When BaSr₂In₆O₁₂ in P-6, No. 174 is calculated with r2SCAN, the formation enthalpy is -2.20 eV atom⁻¹. When Hf4Ti2Al3N3 in C2/c is calculated with r2SCAN, the formation enthalpy is -1.20 eV atom⁻¹. We ran r2SCAN on CuSc₂SeS₃ in R-3m, No. 166 and found that its formation enthalpy is -1.54 eV atom⁻¹. When CsRb₂ScI₆ in R3, No. 146 is calculated with r2SCAN+rVV10, the formation enthalpy is -1.57 eV atom⁻¹. We ran r2SCAN on Li3DyBi2S6 in C2/m and found that its formation enthalpy is -1.27 eV atom⁻¹. When CaNiPt in Imma is calculated with r2SCAN, the formation enthalpy is -0.67 eV atom⁻¹. When (O₂)PbF₅ in P-1, No. 2 is calculated with r2SCAN+rVV10, the formation enthalpy is -1.35 eV atom⁻¹. We ran r2SCAN on Ti₃RhAl₂C in Fd-3m, No. 227 and found that its formation enthalpy is -0.87 eV atom⁻¹. We ran r2SCAN+rVV10 on La₄CBi₂ in P2₁/m, No. 11 and found that its formation enthalpy is -0.80 eV atom⁻¹. When Ta₂Ni₉Ga in P4/mmm, No. 123 is calculated with r2SCAN, the formation enthalpy is -0.30 eV atom⁻¹. We ran r2SCAN+rVV10 on Sr₈PN₂ in C2/m, No. 12 and found that its formation enthalpy is -0.56 eV atom⁻¹. We ran r2SCAN on MgPtSbO6 in P-31c and found that its formation enthalpy is -1.44 eV atom⁻¹. When GdAg₂O₄ in C2/c, No. 15 is calculated with r2SCAN, the formation enthalpy is -1.47 eV atom⁻¹. We ran r2SCAN on Mn₂Co₂IrPdAl₂ in P-4m2, No. 115 and found that its formation enthalpy is -0.56 eV atom⁻¹. We ran r2SCAN on ordered W₀.₅Mo₀.₅Mn₂ in F-43m, No. 216 and found that its formation enthalpy is 0.14 eV atom⁻¹. When NaCrPo₂ in P-3m1, No. 164 is calculated with r2SCAN+rVV10, the formation enthalpy is -0.50 eV atom⁻¹. When Rb₁₂O₅F₂ in C2/m, No. 12 is calculated with r2SCAN+rVV10, the formation enthalpy is -1.45 eV atom⁻¹. When Ca₂Ir₃ZnAl₄ in P-4m2, No. 115 is calculated with r2SCAN, the formation enthalpy is -0.69 eV atom⁻¹. We ran r2SCAN on Zr₄Ir₁₂B₁₅ in P-1, No. 2 and found that its formation enthalpy is -0.59 eV atom⁻¹. We ran r2SCAN on Na3PaO4 in Fmmm and found that its formation enthalpy is -2.73 eV atom⁻¹. When C10H10MnN8O6 in P-1 is calculated with r2SCAN+rVV10, the formation enthalpy is -0.46 eV atom⁻¹. When Mg5Ti in Pmma is calculated with r2SCAN, the formation enthalpy is 0.06 eV atom⁻¹. We ran r2SCAN on RbKZnSn in P2₁/m, No. 11 and found that its formation enthalpy is -0.24 eV atom⁻¹. When KBaGaTe3 in Cmcm is calculated with r2SCAN+rVV10, the formation enthalpy is -1.19 eV atom⁻¹. When Ag₂Au₃Al in Cmmm, No. 65 is calculated with r2SCAN, the formation enthalpy is -0.18 eV atom⁻¹. When Ag₂Sb₃S₆ in C2/m, No. 12 is calculated with r2SCAN, the formation enthalpy is -0.20 eV atom⁻¹. We ran r2SCAN on Ti₆RhCu in I4/mmm, No. 139 and found that its formation enthalpy is -0.25 eV atom⁻¹. When LaYPd₅Ge₂ in P4/mmm, No. 123 is calculated with r2SCAN, the formation enthalpy is -0.82 eV atom⁻¹. When TaPt3 in P21/m is calculated with r2SCAN, the formation enthalpy is -0.77 eV atom⁻¹. We ran r2SCAN+U on BaYbCo₄O₇ in Cc, No. 9 and found that its formation enthalpy is -1.97 eV atom⁻¹. We ran r2SCAN+rVV10 on AuGeTe₄ in C2/m, No. 12 and found that its formation enthalpy is -0.01 eV atom⁻¹. We ran r2SCAN+rVV10 on Ce₇CoBr₁₂ in P1, No. 1 and found that its formation enthalpy is -1.78 eV atom⁻¹.